With r2SCAN meta-GGA, we obtain for P replacing As (next to 6 Hf) in Hf3ZrBi2As2 (space group P3m1) (site fraction 1/8) a density of states N(E) averaged over approximately EF ± 0.4 eV of 0.294 states/eV per atom. With r2SCAN meta-GGA, we obtain for a (1 1 0)-oriented Pd3Se4 surface (space group C2/m) (film thickness 10.9 Å) a density of states N(E) averaged over approximately EF ± 0.2 eV of 0.434 states/eV per atom. With PET-OMat-S (machine-learned potential), we obtain for Nb2Co2Cu (space group P4/mbm) an average volume per atom of 14.2 Å³/atom. With N12, we obtain for a thin (101)-oriented layer of LaPd4In2 (thickness: approx. 9 Å, indexing: ordered cell, substitution: Ga for outermost In) a work function of 3.98 eV. Calculations on Ca2Sn2TeSeO12 (space group C2) with MACE-MPA-0 (machine-learned potential) yield a transverse wave speed cT in a polycrystalline solid of 3.124 km s⁻¹ and an elastic-constant Debye temperature TD of 434.5 K. With r2SCAN meta-GGA, we obtain for Sr2SeBr2 (space group R-3m) a hole effective mass mh* harmonically averaged over directions of 1.017 m0. Calculations on a neutral S vacancy defect (next to 4 Ni) in CoNi5S8 (space group I-4m2) (28-atom supercell) with r2SCAN+rVV10 yield a density of states N(E) averaged over approximately EF ± 0.4 eV of 0.505 states/eV per atom. Calculations on a neutral Se vacancy defect (site 1 of 4) in Ta2MoSe4Te2 (space group P3m1) (36-atom supercell) with v2-sregTM (remark: doubtful: the cells may differ in a second way, such as a distortion that only some of them made, so their differences needn't come from the stated change) yield a density of states N(E) averaged over approximately EF ± 0.4 eV of 0.434 states/eV per atom.